Relaxed structures from a DFT study of a vacancy of Sn beside an adatom of H in free-standing monolayer 1T-SnS2

They can include metastable forms and reference structures, such as a clean host or a free molecule. Learned potentials proposed many of the starting structures, and made any amorphous part.

A slab (HS72Sn35, charge +1), relaxed in HSE06:
108
Lattice="21.9573 0 0 -10.9787 19.0156 0 0 0 19" pbc="T T F"
S 5.567 1.154 7.448
S 12.807 13.551 7.5
S 9.168 1.069 7.582
S 12.801 1.063 7.624
S 16.438 1.065 7.65
S 3.659 4.236 7.622
S 11 4.233 7.621
S 7.344 4.259 7.589
S 5.494 7.408 7.617
S 9.162 7.39 7.626
S 12.823 7.377 7.646
S 10.973 10.517 7.632
S 14.653 10.514 7.63
S -0.016 10.571 7.649
S 3.647 10.574 7.633
S 7.32 10.552 7.626
S -5.519 13.732 7.609
S -1.853 13.739 7.633
S 1.813 13.738 7.636
S 5.485 13.738 7.63
S 9.15 13.705 7.646
S -3.686 16.917 7.592
S -0.015 16.905 7.623
S 3.658 16.902 7.63
S -7.397 16.968 7.614
S 20.067 1.063 7.708
S 0.072 4.197 7.706
S 14.649 4.227 7.657
S 18.288 4.251 7.661
S -1.833 7.389 7.666
S 1.822 7.403 7.653
S 16.477 7.384 7.667
S -3.671 10.56 7.656
S 7.362 16.899 7.678
S 10.995 16.936 7.84
S 1.537 0.9 8.053
Sn 3.85 0.135 8.826
Sn 12.708 15.595 8.823
Sn 7.371 0.011 9.009
Sn 5.543 3.241 9.034
Sn 9.179 3.182 9.046
Sn 14.636 12.617 9.048
Sn -5.518 15.852 9.023
Sn 10.994 0.002 9.064
Sn 14.635 0.007 9.077
Sn 18.317 0.038 9.08
Sn 20.084 3.089 9.051
Sn 12.82 3.166 9.093
Sn 16.465 3.157 9.118
Sn 10.993 6.332 9.092
Sn 14.649 6.324 9.115
Sn 18.297 6.315 9.125
Sn -0.014 6.359 9.112
Sn 3.685 6.415 9.083
Sn 7.341 6.361 9.069
Sn -1.836 9.514 9.108
Sn 1.823 9.533 9.096
Sn 5.491 9.534 9.075
Sn 9.143 9.485 9.09
Sn 12.812 9.473 9.093
Sn 16.471 9.481 9.11
Sn 10.93 12.596 9.087
Sn -3.67 12.681 9.084
Sn -0.008 12.687 9.094
Sn 3.656 12.692 9.083
Sn 7.311 12.667 9.072
Sn -1.835 15.848 9.068
Sn 9.181 15.829 9.126
Sn 1.832 15.851 9.079
Sn 5.5 15.855 9.08
Sn 1.911 3.349 9.188
S 0.66 0.386 9.869
S -7.431 14.872 10.417
S -5.572 18.021 10.427
S 3.712 2.077 10.468
S 7.308 2.104 10.464
S 10.958 2.107 10.52
S -1.783 5.219 10.543
S 5.499 5.294 10.516
S 9.141 5.269 10.521
S 7.309 8.443 10.533
S 10.976 8.435 10.546
S 3.675 8.486 10.543
S -5.508 11.646 10.537
S -1.847 11.643 10.546
S 1.824 11.637 10.544
S 5.487 11.626 10.532
S 9.128 11.579 10.55
S 12.812 11.606 10.517
S 11.023 14.702 10.532
S -3.715 14.828 10.506
S -0.021 14.805 10.531
S 3.659 14.797 10.532
S 7.321 14.755 10.538
S -1.863 17.97 10.506
S 1.814 17.96 10.528
S 5.481 17.965 10.523
S 14.616 2.106 10.556
S 18.27 2.12 10.593
S 12.801 5.272 10.552
S 16.467 5.274 10.577
S 1.888 5.385 10.606
S -3.65 8.445 10.567
S 14.637 8.445 10.562
S 0.002 8.466 10.558
S 0.127 2.193 10.684
S 9.011 17.862 10.771
H 8.053 17.33 11.552

A slab (HS72Sn35, charge +1), relaxed in HSE06:
108
Lattice="21.9573 0 0 -10.9787 19.0156 0 0 0 19" pbc="T T F"
S 1.943 1.12 7.103
S 5.573 1.042 7.375
S 3.691 4.306 7.372
S -0.2 4.25 7.521
S 7.326 4.23 7.524
S 1.812 7.433 7.543
S -7.399 16.716 7.528
S -3.637 16.867 7.548
S 9.184 1.043 7.575
S 10.982 4.221 7.633
S -1.879 7.415 7.633
S 5.497 7.434 7.575
S 9.146 7.402 7.636
S 0.007 10.59 7.627
S 3.689 10.612 7.648
S -5.498 13.682 7.64
S -1.805 13.727 7.63
S 0.055 16.903 7.647
S 12.865 1.053 7.694
S 14.634 4.212 7.715
S 18.208 4.254 7.703
S 12.794 7.389 7.678
S 16.435 7.401 7.674
S 14.626 10.535 7.679
S -3.666 10.562 7.653
S 7.346 10.616 7.699
S 10.964 10.568 7.723
S 12.788 13.64 7.713
S 1.886 13.766 7.683
S 5.568 13.812 7.782
S 3.767 16.93 7.78
S 16.606 1.044 7.871
S 9.209 13.859 7.88
S 7.504 17.007 8.025
S 20.492 1.014 8.321
S 11.128 17.236 8.326
Sn 3.569 0.025 8.565
Sn 1.808 3.08 8.559
Sn 5.435 3.138 8.865
Sn 9.107 3.151 9.02
Sn 3.632 6.31 8.951
Sn 7.283 6.311 9.021
Sn 0.012 6.363 8.995
Sn -5.463 15.844 9.003
Sn -3.698 19.006 8.954
Sn 10.966 0.001 9.084
Sn 12.768 3.168 9.13
Sn 10.943 6.318 9.101
Sn 14.604 6.34 9.145
Sn 18.254 6.409 9.133
Sn -1.818 9.527 9.086
Sn 1.841 9.523 9.053
Sn 5.484 9.496 9.086
Sn 9.128 9.473 9.137
Sn 16.466 9.507 9.124
Sn 14.677 12.603 9.143
Sn -3.637 12.678 9.09
Sn 0.024 12.691 9.096
Sn -1.812 15.848 9.056
Sn 14.642 0.018 9.212
Sn 16.41 3.192 9.231
Sn -1.96 3.398 9.191
Sn 12.793 9.477 9.151
Sn 10.969 12.615 9.241
Sn 3.684 12.693 9.152
Sn 7.337 12.671 9.218
Sn -9.017 15.618 9.199
Sn 1.856 15.859 9.151
Sn 5.535 15.872 9.3
Sn 18.335 0.062 9.516
Sn 9.221 15.847 9.522
S -0.317 1.709 9.972
S -9.657 17.889 9.977
S 3.483 2.013 10.176
S 1.773 5.088 10.281
S -5.686 18.009 10.287
S 7.208 2.092 10.396
S 5.414 5.197 10.395
S 10.909 2.106 10.53
S 9.083 5.243 10.498
S 0.024 8.44 10.495
S 3.628 8.381 10.476
S 7.277 8.393 10.533
S -1.812 11.63 10.543
S 1.834 11.611 10.548
S -3.656 14.817 10.501
S -0.005 14.799 10.549
S -1.905 17.968 10.477
S 14.58 2.132 10.646
S 12.763 5.276 10.578
S 16.447 5.334 10.616
S -1.817 5.417 10.596
S 10.951 8.413 10.582
S 14.633 8.446 10.59
S -3.654 8.488 10.575
S -5.453 11.605 10.58
S 5.476 11.581 10.598
S 12.844 11.574 10.625
S -7.196 14.734 10.605
S 3.657 14.789 10.646
S 1.79 17.969 10.595
S 9.135 11.56 10.654
S 18.277 2.278 10.75
S 7.314 14.733 10.784
S 11.11 14.691 10.759
S 5.438 17.985 10.779
S 9.024 17.889 11.183
H 8.034 17.319 11.897

A slab (HS72Sn35, net moment 1 μB), relaxed in HSE06:
108
Lattice="21.9573 0 0 -10.9787 19.0156 0 0 0 19" pbc="T T F"
S 10.84 16.791 7.47
S 9.089 13.647 7.614
S 12.817 13.688 7.555
S -7.252 17.016 7.626
S 9.174 1.071 7.74
S 12.821 7.375 7.746
S -3.648 10.541 7.745
S 7.282 10.501 7.714
S 10.972 10.531 7.676
S 14.65 10.543 7.695
S -5.476 13.73 7.654
S -1.821 13.726 7.717
S 1.822 13.722 7.733
S 5.461 13.72 7.699
S -3.635 16.928 7.705
S 0.01 16.907 7.73
S 3.653 16.916 7.739
S 7.272 16.971 7.723
S 5.532 1.113 7.752
S 12.829 1.066 7.756
S 16.492 1.085 7.813
S 7.294 4.223 7.799
S 10.987 4.224 7.762
S 14.674 4.219 7.807
S 5.438 7.325 7.809
S 9.138 7.372 7.75
S 16.497 7.364 7.798
S -0.001 10.532 7.778
S 3.636 10.526 7.76
S 20.084 1.151 7.905
S 18.382 4.165 7.948
S -1.804 7.349 7.86
S 1.802 7.337 7.871
S 0.029 4.147 8.035
S 3.527 4.096 7.982
S 1.516 0.662 8.39
Sn 12.701 15.923 8.806
Sn 9.176 15.825 8.978
Sn 12.806 9.518 9.148
Sn 7.311 12.647 9.119
Sn 10.97 12.69 9.057
Sn 14.606 12.714 9.083
Sn -5.499 15.832 9.089
Sn 3.859 0.003 9.219
Sn 7.378 0.001 9.187
Sn 11.001 -0.002 9.191
Sn 14.639 -0.001 9.217
Sn 9.159 3.178 9.215
Sn 12.819 3.175 9.222
Sn 7.318 6.34 9.235
Sn 10.983 6.345 9.202
Sn 14.642 6.344 9.233
Sn -5.501 9.524 9.192
Sn -1.832 9.499 9.242
Sn 5.474 9.483 9.208
Sn 9.148 9.507 9.163
Sn -3.665 12.674 9.152
Sn -0.002 12.665 9.19
Sn 3.656 12.662 9.176
Sn -1.825 15.837 9.162
Sn 1.834 15.837 9.181
Sn 5.492 15.832 9.155
Sn 18.281 0.005 9.284
Sn 5.485 3.194 9.299
Sn 16.483 3.175 9.312
Sn -3.655 6.346 9.313
Sn 3.632 6.302 9.323
Sn 1.825 9.49 9.254
Sn -0.002 6.315 9.387
Sn -1.78 3.156 9.569
Sn 1.731 3.1 9.656
S -9.393 18.408 10.086
S -7.447 14.928 10.435
S 12.79 11.67 10.544
S 7.369 14.786 10.53
S 11.016 14.846 10.451
S 10.983 8.474 10.621
S 14.618 8.488 10.641
S -1.849 11.645 10.642
S 5.503 11.629 10.617
S 9.17 11.643 10.569
S -5.54 11.692 10.586
S -3.689 14.794 10.581
S -0.007 14.789 10.627
S 3.67 14.78 10.62
S -5.42 17.901 10.644
S -1.808 17.943 10.634
S 1.829 17.945 10.648
S 7.353 2.087 10.671
S 10.984 2.103 10.654
S 14.614 2.096 10.694
S 5.522 5.291 10.741
S 9.163 5.284 10.667
S 12.799 5.291 10.669
S 16.436 5.304 10.737
S -3.698 8.516 10.694
S -0.006 8.492 10.739
S 3.675 8.474 10.707
S 7.334 8.466 10.653
S 1.831 11.636 10.654
S 5.465 17.919 10.67
S 9.132 17.89 10.691
S 3.765 2.019 10.793
S 18.225 2.061 10.824
S -1.887 5.386 10.853
S 1.867 5.351 10.882
S -0.081 2.292 11.096
H 8.254 17.31 11.53

A slab (HS72Sn35, net moment 1 μB), relaxed in HSE06:
108
Lattice="21.9573 0 0 -10.9787 19.0156 0 0 0 19" pbc="T T F"
S 12.827 13.517 7.51
S 7.326 10.54 7.649
S 5.494 13.733 7.626
S 9.166 13.701 7.629
S 3.659 16.902 7.637
S 9.118 1.056 7.717
S 12.771 1.061 7.671
S 16.413 1.072 7.655
S 20.031 1.089 7.696
S 3.681 4.238 7.747
S 7.306 4.211 7.741
S 10.965 4.214 7.707
S 14.627 4.226 7.695
S 18.278 4.265 7.689
S -1.833 7.399 7.713
S 1.837 7.405 7.715
S 5.497 7.395 7.693
S 9.147 7.364 7.693
S 12.81 7.365 7.693
S 16.473 7.385 7.71
S 10.976 10.5 7.656
S 14.662 10.506 7.674
S -3.661 10.552 7.702
S -0.005 10.565 7.687
S 3.659 10.566 7.665
S -5.488 13.715 7.674
S -1.834 13.733 7.678
S 1.824 13.732 7.657
S -7.317 16.887 7.655
S -3.662 16.914 7.696
S -0.012 16.901 7.672
S 7.37 16.907 7.661
S 5.464 1.076 7.773
S 0.068 4.239 7.768
S 11.036 16.951 7.807
S 1.478 1.063 8.097
Sn 12.778 15.609 8.769
Sn 14.63 0.006 9.09
Sn 18.314 0.048 9.073
Sn 20.086 3.102 9.072
Sn 12.806 3.159 9.147
Sn 16.459 3.159 9.137
Sn 1.832 9.528 9.136
Sn 5.499 9.529 9.117
Sn 9.148 9.483 9.123
Sn 12.814 9.472 9.128
Sn 10.953 12.61 9.085
Sn 14.654 12.617 9.098
Sn -3.656 12.67 9.134
Sn 0.004 12.683 9.124
Sn 3.67 12.691 9.094
Sn 7.33 12.673 9.066
Sn -5.502 15.842 9.118
Sn -1.831 15.841 9.132
Sn 1.842 15.849 9.098
Sn 9.222 15.846 9.085
Sn 5.52 15.857 9.067
Sn 0.001 19.008 9.134
Sn 5.508 3.192 9.238
Sn 9.152 3.162 9.178
Sn 7.329 6.343 9.163
Sn 10.983 6.321 9.156
Sn 14.642 6.321 9.156
Sn 18.296 6.318 9.169
Sn -0.017 6.361 9.17
Sn 3.684 6.4 9.17
Sn -1.83 9.511 9.151
Sn 16.474 9.479 9.157
Sn -3.647 19.002 9.19
Sn 3.714 0.031 9.26
Sn 1.911 3.336 9.275
S 0.589 0.444 9.871
S 5.507 11.641 10.544
S 12.808 11.601 10.543
S 11.052 14.73 10.496
S -7.435 14.826 10.468
S 3.686 14.799 10.535
S 7.35 14.767 10.512
S 5.495 17.964 10.517
S 7.334 2.103 10.65
S 10.981 2.099 10.605
S 14.62 2.099 10.583
S 18.253 2.12 10.602
S -1.815 5.237 10.591
S 5.505 5.334 10.635
S 9.154 5.282 10.618
S 12.805 5.27 10.604
S 16.457 5.269 10.609
S -3.653 8.444 10.612
S 10.978 8.442 10.588
S 14.632 8.439 10.602
S 0.002 8.477 10.605
S 3.68 8.504 10.598
S 7.322 8.467 10.586
S -5.501 11.621 10.589
S -1.826 11.628 10.588
S 1.844 11.642 10.569
S 9.144 11.601 10.553
S -3.679 14.775 10.575
S 0.011 14.791 10.568
S -1.804 17.942 10.603
S 1.845 17.95 10.559
S 0.024 2.217 10.73
S 3.678 2.233 10.728
S 1.856 5.405 10.678
S -5.402 17.884 10.665
S 9.01 17.862 10.754
H 8.037 17.296 11.49

A slab (HS72Sn35, charge -1, net moment 2 μB), relaxed in HSE06:
108
Lattice="21.9573 0 0 -10.9787 19.0156 0 0 0 19" pbc="T T F"
S 16.394 1.082 7.641
S 20.035 1.087 7.629
S 5.469 13.714 7.642
S 9.126 13.657 7.615
S 10.952 16.791 7.574
S 7.304 16.905 7.602
S 9.136 1.064 7.727
S 12.772 1.067 7.692
S 0.065 4.207 7.725
S 10.972 4.23 7.725
S 14.625 4.242 7.707
S 18.279 4.264 7.684
S -1.823 7.388 7.721
S 1.833 7.381 7.729
S 5.484 7.374 7.722
S 9.15 7.385 7.716
S 12.811 7.394 7.718
S 16.468 7.404 7.722
S 3.648 10.547 7.696
S 7.305 10.524 7.675
S 10.986 10.544 7.685
S -3.658 10.561 7.721
S -0.005 10.555 7.713
S 14.649 10.557 7.71
S -5.484 13.74 7.702
S -1.836 13.732 7.709
S 1.812 13.724 7.686
S 12.835 13.704 7.657
S -3.662 16.915 7.722
S -0.016 16.904 7.701
S 3.632 16.902 7.652
S -7.291 16.971 7.698
S 5.478 1.078 7.772
S 3.665 4.199 7.777
S 7.315 4.223 7.751
S 1.653 0.949 8.119
Sn 18.327 0.047 9.01
Sn 9.206 15.853 8.978
Sn 12.718 15.935 9.021
Sn 14.637 0.01 9.105
Sn 20.141 3.06 9.052
Sn 16.479 3.166 9.128
Sn 5.489 9.506 9.146
Sn 9.154 9.516 9.142
Sn 3.662 12.68 9.121
Sn 7.327 12.671 9.085
Sn 10.982 12.697 9.095
Sn 14.613 12.703 9.139
Sn 1.834 15.847 9.126
Sn 5.509 15.858 9.062
Sn 7.322 0.004 9.185
Sn 10.979 0.001 9.157
Sn 5.499 3.175 9.236
Sn 9.156 3.174 9.187
Sn 12.814 3.172 9.161
Sn -0.006 6.301 9.169
Sn 3.662 6.334 9.188
Sn 7.326 6.344 9.181
Sn 10.985 6.345 9.173
Sn 14.644 6.341 9.168
Sn 18.302 6.31 9.162
Sn -1.832 9.495 9.168
Sn 1.825 9.498 9.163
Sn 12.812 9.518 9.154
Sn 16.463 9.508 9.168
Sn -3.671 12.682 9.16
Sn -0.004 12.674 9.154
Sn -1.84 15.847 9.16
Sn -5.524 15.858 9.15
Sn 3.677 0.018 9.259
Sn 1.851 3.161 9.272
S 7.348 14.804 10.484
S 10.961 14.785 10.534
S 5.513 17.971 10.502
S 10.99 2.111 10.618
S 14.637 2.11 10.587
S 18.274 2.103 10.567
S -1.816 5.205 10.578
S 9.16 5.292 10.631
S 12.81 5.284 10.619
S 16.461 5.273 10.611
S -3.658 8.438 10.615
S -0.001 8.441 10.614
S 3.668 8.466 10.615
S 7.325 8.467 10.606
S 10.978 8.46 10.607
S 14.632 8.455 10.619
S -5.506 11.637 10.603
S -1.832 11.621 10.608
S 1.837 11.626 10.594
S 5.5 11.635 10.566
S 9.149 11.628 10.562
S 12.792 11.628 10.587
S -7.384 14.845 10.55
S -3.672 14.794 10.603
S 0.008 14.792 10.595
S 3.681 14.8 10.551
S 9.1 17.924 10.596
S -9.153 17.992 10.589
S -5.451 17.95 10.65
S -1.813 17.957 10.618
S 1.846 17.958 10.579
S 0.006 2.143 10.659
S 3.727 2.147 10.727
S 7.353 2.114 10.653
S 1.843 5.313 10.66
S 5.509 5.312 10.652
H 8.195 17.376 11.426

A slab (HS72Sn35, charge -1), relaxed in HSE06:
108
Lattice="21.9573 0 0 -10.9787 19.0156 0 0 0 19" pbc="T T F"
S 12.829 13.501 7.53
S 5.506 13.736 7.645
S 9.175 13.707 7.645
S -7.243 16.81 7.645
S 12.749 1.067 7.714
S 16.397 1.083 7.678
S 20.006 1.113 7.717
S 14.608 4.231 7.736
S 18.264 4.282 7.721
S -1.835 7.41 7.745
S 12.794 7.363 7.741
S 16.463 7.39 7.746
S -3.655 10.545 7.725
S 7.332 10.539 7.687
S 10.972 10.496 7.695
S 14.66 10.504 7.708
S 0.009 10.565 7.707
S 3.673 10.566 7.697
S -5.462 13.698 7.709
S -1.81 13.736 7.697
S 1.842 13.735 7.675
S -0.002 16.904 7.706
S 3.668 16.906 7.656
S 7.38 16.918 7.68
S 9.073 1.054 7.825
S 10.933 4.206 7.783
S 0.068 4.269 7.836
S 1.85 7.408 7.766
S 5.497 7.389 7.762
S 9.131 7.35 7.759
S -3.638 16.926 7.757
S 11.063 16.975 7.815
S 3.686 4.234 7.867
S 7.265 4.174 7.873
S 5.347 1.005 8.066
S 1.429 1.148 8.217
Sn 12.845 15.638 8.736
Sn 14.624 0.01 9.113
Sn 18.311 0.063 9.096
Sn 20.083 3.129 9.101
Sn -7.287 12.63 9.127
Sn 10.971 12.63 9.11
Sn 0.012 12.686 9.138
Sn 3.682 12.695 9.116
Sn 7.344 12.682 9.089
Sn 1.848 15.853 9.119
Sn 5.535 15.864 9.082
Sn 9.258 15.863 9.09
Sn 12.788 3.16 9.197
Sn 16.448 3.167 9.167
Sn 7.315 6.327 9.246
Sn 10.97 6.318 9.217
Sn 14.632 6.327 9.196
Sn 18.29 6.333 9.205
Sn -0.023 6.374 9.218
Sn 3.683 6.391 9.25
Sn -1.826 9.517 9.174
Sn 1.839 9.53 9.166
Sn 5.504 9.528 9.162
Sn 9.149 9.486 9.168
Sn 12.812 9.479 9.166
Sn 16.472 9.488 9.19
Sn -3.643 12.667 9.152
Sn -1.83 15.843 9.172
Sn -5.491 15.852 9.163
Sn -0.011 19.005 9.187
Sn 9.123 3.148 9.288
Sn -3.688 18.984 9.33
Sn 5.466 3.14 9.419
Sn 1.912 3.339 9.396
Sn -7.417 18.911 9.719
S 0.513 0.517 9.958
S -7.431 14.804 10.5
S 7.367 14.779 10.523
S 11.08 14.757 10.492
S 5.499 17.971 10.534
S 14.616 2.102 10.615
S 18.233 2.133 10.627
S -1.846 5.274 10.637
S 16.446 5.276 10.643
S 14.629 8.442 10.639
S -3.659 8.457 10.643
S -0.003 8.499 10.639
S 3.68 8.525 10.648
S 7.328 8.487 10.64
S 10.98 8.451 10.635
S -5.496 11.611 10.62
S -1.811 11.622 10.607
S 9.156 11.62 10.579
S 12.814 11.605 10.572
S 1.853 11.65 10.589
S 5.518 11.656 10.571
S -3.651 14.731 10.603
S 0.032 14.784 10.591
S 3.701 14.806 10.551
S 1.868 17.947 10.588
S 10.994 2.096 10.674
S 9.159 5.293 10.702
S 12.805 5.275 10.655
S 5.507 5.367 10.737
S -1.749 17.924 10.668
S 7.353 2.1 10.804
S -0.079 2.279 10.81
S 1.822 5.45 10.751
S -5.231 17.743 10.845
S 8.997 17.865 10.779
S 3.634 2.369 10.957
H 8.006 17.272 11.47

A slab (HS72Sn35, charge -1), relaxed in HSE06:
108
Lattice="21.9573 0 0 -10.9787 19.0156 0 0 0 19" pbc="T T F"
S 10.888 16.729 7.471
S 12.842 13.681 7.643
S 9.095 13.649 7.665
S 5.448 13.716 7.741
S -7.222 17.001 7.712
S 7.273 16.958 7.721
S 12.789 1.081 7.849
S -3.65 10.544 7.848
S 3.625 10.522 7.836
S 7.278 10.495 7.784
S 10.974 10.531 7.761
S 14.651 10.546 7.8
S -5.465 13.725 7.759
S -1.824 13.727 7.818
S 1.807 13.722 7.807
S -3.629 16.93 7.814
S -0.003 16.915 7.826
S 3.63 16.923 7.787
S 5.561 1.125 7.856
S 9.166 1.078 7.859
S 16.41 1.112 7.852
S 7.293 4.226 7.919
S 10.971 4.232 7.879
S 14.64 4.243 7.902
S 5.436 7.321 7.905
S -1.806 7.358 7.941
S 9.132 7.372 7.854
S 12.81 7.384 7.855
S 16.476 7.389 7.901
S -0.007 10.533 7.87
S 20.077 1.134 7.975
S 18.332 4.228 8.003
S 1.797 7.333 7.962
S 0.066 4.133 8.097
S 3.537 4.088 8.09
S 1.572 0.619 8.482
Sn 12.705 15.938 8.89
Sn 9.188 15.875 9.005
Sn 10.969 12.709 9.123
Sn 18.317 0.065 9.236
Sn 9.144 9.52 9.247
Sn 12.802 9.527 9.25
Sn 3.657 12.671 9.236
Sn 7.312 12.666 9.163
Sn 14.605 12.715 9.183
Sn -5.499 15.831 9.191
Sn 5.507 15.858 9.174
Sn 3.854 0.014 9.285
Sn 7.376 0.005 9.301
Sn 11.001 0.007 9.298
Sn 14.645 0.02 9.273
Sn 9.155 3.184 9.338
Sn 12.817 3.183 9.33
Sn 7.312 6.347 9.345
Sn 10.978 6.354 9.314
Sn 14.639 6.35 9.342
Sn -1.836 9.485 9.337
Sn 1.816 9.482 9.34
Sn 5.468 9.491 9.285
Sn 16.454 9.519 9.298
Sn -3.664 12.67 9.257
Sn -0.001 12.664 9.281
Sn -1.822 15.838 9.265
Sn 1.841 15.845 9.251
Sn 5.481 3.195 9.421
Sn 16.488 3.183 9.374
Sn 3.621 6.301 9.417
Sn 18.296 6.319 9.394
Sn 20.175 3.032 9.541
Sn -0.025 6.281 9.467
Sn 1.718 3.098 9.769
S -9.405 18.348 10.176
S -7.444 14.923 10.531
S 11.003 14.851 10.508
S 9.16 11.658 10.632
S 12.775 11.678 10.636
S 7.365 14.795 10.555
S 7.326 8.484 10.741
S 10.968 8.491 10.721
S -1.843 11.642 10.738
S 1.84 11.64 10.731
S 5.507 11.644 10.674
S -5.541 11.691 10.69
S -3.685 14.795 10.686
S 0.006 14.792 10.714
S 3.686 14.793 10.667
S -5.434 17.908 10.737
S -1.806 17.944 10.743
S 1.844 17.948 10.724
S 5.502 17.94 10.667
S 9.108 17.866 10.728
S 7.351 2.092 10.793
S 10.979 2.11 10.77
S 14.606 2.106 10.778
S 9.154 5.298 10.784
S 12.784 5.303 10.78
S 16.414 5.307 10.834
S -3.698 8.506 10.788
S -0.008 8.481 10.824
S 3.676 8.485 10.792
S 14.604 8.499 10.75
S 3.762 2.012 10.9
S 18.197 2.068 10.879
S -1.891 5.328 10.889
S 5.516 5.303 10.85
S 1.869 5.363 10.974
S -0.081 2.344 11.204
H 8.246 17.214 11.529

A slab (HS72Sn35, charge -2, net moment 1 μB), relaxed in HSE06:
108
Lattice="21.9573 0 0 -10.9787 19.0156 0 0 0 19" pbc="T T F"
S 10.892 16.737 7.475
S 9.096 13.646 7.689
S 12.845 13.679 7.664
S -7.228 17.009 7.722
S 7.272 16.961 7.743
S 7.289 10.509 7.808
S 10.968 10.541 7.784
S 14.657 10.556 7.822
S -5.462 13.712 7.777
S -1.82 13.719 7.838
S 1.812 13.709 7.831
S 5.451 13.712 7.769
S -3.621 16.938 7.829
S -0.005 16.921 7.843
S 3.639 16.928 7.808
S 5.563 1.12 7.867
S 9.169 1.063 7.869
S 12.792 1.077 7.863
S 16.414 1.104 7.867
S 7.287 4.239 7.929
S 10.982 4.246 7.889
S 14.637 4.249 7.915
S 5.44 7.317 7.924
S 9.134 7.374 7.874
S 12.81 7.378 7.873
S 16.478 7.387 7.918
S -3.654 10.549 7.866
S 0.003 10.538 7.89
S 3.624 10.529 7.86
S 20.083 1.128 7.996
S 18.338 4.23 8.018
S -1.803 7.347 7.958
S 1.8 7.328 7.979
S 0.059 4.136 8.113
S 3.555 4.103 8.095
S 1.572 0.619 8.501
Sn 12.71 15.942 8.899
Sn 9.197 15.878 9.017
Sn 10.972 12.71 9.148
Sn 7.314 12.667 9.193
Sn 14.61 12.717 9.21
Sn -5.496 15.827 9.212
Sn 5.507 15.856 9.203
Sn 3.859 0.013 9.303
Sn 7.38 0.003 9.316
Sn 11.001 0.006 9.314
Sn 14.644 0.018 9.291
Sn 18.319 0.064 9.255
Sn 12.815 3.183 9.344
Sn 10.979 6.354 9.333
Sn 5.472 9.49 9.312
Sn 9.146 9.521 9.274
Sn 12.804 9.529 9.275
Sn 16.456 9.518 9.32
Sn -3.661 12.668 9.279
Sn 0.001 12.662 9.306
Sn 3.659 12.669 9.266
Sn -1.821 15.837 9.287
Sn 1.841 15.844 9.275
Sn 5.486 3.196 9.43
Sn 9.157 3.183 9.351
Sn 16.487 3.183 9.389
Sn 3.627 6.296 9.431
Sn 7.315 6.346 9.364
Sn 18.299 6.317 9.411
Sn 14.639 6.351 9.359
Sn -1.833 9.482 9.357
Sn 1.82 9.478 9.363
Sn -0.022 6.277 9.483
Sn 20.179 3.029 9.562
Sn 1.719 3.086 9.787
S -9.407 18.344 10.187
S 11.011 14.853 10.527
S 7.365 14.792 10.584
S -7.442 14.909 10.558
S 10.968 8.481 10.747
S -5.536 11.689 10.715
S 5.509 11.65 10.705
S 9.165 11.663 10.661
S 12.78 11.69 10.664
S -3.674 14.782 10.712
S 0 14.779 10.742
S 3.692 14.786 10.698
S 5.503 17.945 10.689
S 1.846 17.958 10.746
S 7.344 2.079 10.809
S 10.99 2.099 10.788
S 14.604 2.099 10.794
S 9.159 5.309 10.804
S 12.787 5.304 10.798
S -3.699 8.491 10.81
S -0.001 8.467 10.846
S 3.67 8.469 10.818
S 7.335 8.473 10.769
S 14.615 8.489 10.775
S -1.841 11.645 10.763
S 1.841 11.638 10.759
S -5.431 17.916 10.758
S -1.804 17.948 10.763
S 9.106 17.868 10.755
S 3.773 2.001 10.918
S 18.202 2.065 10.897
S -1.889 5.324 10.908
S 5.519 5.302 10.869
S 16.418 5.311 10.852
S 1.871 5.359 10.988
S -0.085 2.329 11.228
H 8.23 17.194 11.525
